Crystal  Case  Theory  Remark  Ground-state Sb partial charge from intrinsic atomic orbitals [e]
HfO2 with an interfacial layer of SiO2 on Si0.75Ge0.25(001) strained to match silicon  added Sb atom (bonded to 1 O at 1.96 Å and 2 Ge at 2.63 Å; at the Si0.75Ge0.25/SiO2 interface at the channel's lower face) at a Si dangling bond (backed by two Ge and one O) with Sb in place of the Si (charge 0; at the Si0.75Ge0.25/SiO2 interface at the channel's lower face) in a stack  HSE06  one small model of the interface; the alloy is an ordered stand-in  0.64